{"formula": "Ga4AsBi3", "sg": "I-42m, tetragonal", "xc": "DFT-r2SCAN", "formation energy from the elements [eV/atom]": -0.11}
{"formula": "La4PtIn3", "sg": "Pmm2", "xc": "r²SCAN+rVV10", "formation energy from the elements [eV/atom]": -0.72}
{"formula": "InAl3AsSb3", "sg": "P3m1, trigonal", "xc": "PET-MAD-S 1.6 (machine-learned potential)", "formation energy from the elements [eV/atom]": -0.28}
{"formula": "Pb5S2Te3", "sg": "C2/m", "xc": "PBEsol+SOC", "remark": "doubtful: it includes the strain energy of another functional's geometry", "formation energy from the elements [eV/atom]": -0.36}
{"formula": "HfSnTe4", "sg": "C2/m", "xc": "HSE06+D3(BJ)", "formation energy from the elements [eV/atom]": -0.53}
{"formula": "Hf2NbCN2", "sg": "I4/mmm, tetragonal", "xc": "DFT-PBEsol", "formation energy from the elements [eV/atom]": -1.47}
{"formula": "PtAg2CuAl4", "sg": "P3m1", "xc": "DFT-HSE06", "formation energy from the elements [eV/atom]": -0.37}
{"formula": "Ca2CdSbBi", "sg": "Cmc21, orthorhombic", "xc": "PBEsol+D3(BJ)", "remark": "doubtful: it includes the strain energy of another functional's geometry", "formation energy from the elements [eV/atom]": -0.75}
{"formula": "Fr4ZnP2", "sg": "R-3m, rhombohedral", "xc": "DFT-r2SCAN", "formation energy from the elements [eV/atom]": -0.45}
{"formula": "Lu2ScZrP4", "sg": "P2/m, monoclinic", "xc": "DFT-r2SCAN", "formation energy from the elements [eV/atom]": -1.73}
{"formula": "Ta2V2C3", "sg": "R3m", "xc": "r²SCAN+rVV10", "formation energy from the elements [eV/atom]": -0.59}
{"formula": "MgPbSSe", "sg": "P4/mmm, tetragonal", "xc": "MS-B86bl", "formation energy from the elements [eV/atom]": -0.73}
{"formula": "WPt2S2Se4", "sg": "P3m1", "xc": "DFT-HSE06", "remark": "doubtful: it includes the strain energy of another functional's geometry", "formation energy from the elements [eV/atom]": -0.37}
{"formula": "Li2MgSnSe3S", "sg": "P1, triclinic", "xc": "DFT-r2SCAN", "formation energy from the elements [eV/atom]": -1.14}
{"formula": "RhPdAs", "sg": "F-43m, cubic", "xc": "vdW-DF2", "remark": "doubtful: it includes the strain energy of another functional's geometry", "formation energy from the elements [eV/atom]": 0.08}
{"formula": "Zn2SnTe3Se", "sg": "Cm, monoclinic", "xc": "DFT-r2SCAN", "formation energy from the elements [eV/atom]": -0.43}
{"formula": "Si3Ge2Sn", "sg": "P3m1, trigonal", "xc": "mBEEF", "remark": "doubtful: it includes the strain energy of another functional's geometry", "formation energy from the elements [eV/atom]": 0.11}
{"formula": "CaLaIrCu", "sg": "Amm2", "xc": "DFT-PBEsol", "formation energy from the elements [eV/atom]": -0.36}
{"formula": "Na2YScSe3S", "sg": "Pm, monoclinic", "xc": "DFT-HSE06", "formation energy from the elements [eV/atom]": -1.90}
{"formula": "Pb2CdSnTe4", "sg": "R-3m", "xc": "DFT-r2SCAN", "formation energy from the elements [eV/atom]": -0.42}
{"formula": "WRu2In", "sg": "P4/mmm", "xc": "DFT-PBEsol", "formation energy from the elements [eV/atom]": 0.02}
{"formula": "MgCdTe2", "sg": "Pmn21", "xc": "DFT (LDA)", "formation energy from the elements [eV/atom]": -0.55}
{"formula": "Fe3Ir", "sg": "Pm-3n, cubic", "xc": "SevenNet-0 (machine-learned potential)", "formation energy from the elements [eV/atom]": -0.09}
{"formula": "FeCu2In4", "sg": "I4/mmm, tetragonal", "xc": "DFT-PBEsol", "remark": "not the ground state", "formation energy from the elements [eV/atom]": 0.11}
{"formula": "Sc2NiZnSi2", "sg": "Pmm2", "xc": "PET-OMat-S (machine-learned potential)", "formation energy from the elements [eV/atom]": -0.68}
{"formula": "BaSrBi2O2Se3", "sg": "Cm, monoclinic", "xc": "rSCAN", "remark": "doubtful: it includes the strain energy of another functional's geometry", "formation energy from the elements [eV/atom]": -1.70}
{"formula": "Rh2CdAu3Zn6", "sg": "I4mm, tetragonal", "xc": "PET-OMat-S (machine-learned potential)", "formation energy from the elements [eV/atom]": -0.26}
{"formula": "Sn2F3I", "sg": "Cmcm", "xc": "SOGGA", "remark": "doubtful: it includes the strain energy of another functional's geometry", "formation energy from the elements [eV/atom]": -1.86}
{"formula": "Sr2Cu2MgO2Se2", "sg": "I4/mmm, tetragonal", "xc": "DFT-r2SCAN", "formation energy from the elements [eV/atom]": -1.87}
{"formula": "Ti4NiGaC2", "sg": "P-6m2", "xc": "DFT-r2SCAN", "formation energy from the elements [eV/atom]": -0.73}
{"formula": "Ba2SrCa", "sg": "P4mm, tetragonal", "xc": "optB88-vdW", "formation energy from the elements [eV/atom]": 0.01}
{"formula": "RbNaI2O6", "sg": "Pm", "xc": "SevenNet-l3i5 (machine-learned potential)", "formation energy from the elements [eV/atom]": -0.92}